DFT results

clean silicon (001) 2×1 surface with SB steps of the rebonded type, reaction SbH3(g) → SbH2* + H* (dissociative adsorption) at two neighbouring rebonded atoms at a step's foot (bare Si and bare Si), 4.73 nm² slab cell
functional: r2SCAN+rVV10
remark: a structure isn't fully relaxed; the steps were kept buckled, though a level form with spins is lower in some methods
new Sb-Si bond length in the product: 2.59 angstrom
new H-Si bond length in the product: 1.49 angstrom